Calculated properties

formula, symmetry, method, result
trigonal CdCl2 (cadmium chloride), P-3m1, vdW-DF-C09, modulus of rigidity (Hill average) 12.56 GPa; aggregate Young's modulus Y (VRH) 32.47 GPa; stiffness matrix element C11 60.10 GPa; stiffness matrix element C12 21.82 GPa; stiffness matrix element C13 15.35 GPa; stiffness matrix element C33 28.52 GPa
orthorhombic Ti2CrN3 (titanium chromium nitride), Immm, PET-OMat-S (machine-learned potential), modulus of rigidity (Hill average) 132.1 GPa; aggregate Young's modulus Y (VRH) 335.1 GPa; ν (Hill average) 0.268; aggregate compressional wave velocity V_P 8.605 km s⁻¹; shear sound speed (polycrystalline) 4.842 km s⁻¹; θ_D from the mean sound velocity 762.1 K